Calculated properties

[MS2] vanadium diphosphide (C2/m) (remark: doubtful: it includes the strain energy of another functional's geometry): enthalpy of formation = -0.63 eV/atom
[DFT-PBE] TiSSe (R3m) (remark: doubtful: it includes the strain energy of another functional's geometry): enthalpy of formation = -1.12 eV/atom
[DFT-PBE] Zr2MoHfS8 (C2/m): enthalpy of formation = -1.25 eV/atom
[SevenNet-l3i5 (machine-learned potential)] Ge2InSbTe5 (P-3m1) (remark: doubtful: it includes the strain energy of another functional's geometry): enthalpy of formation = -0.15 eV/atom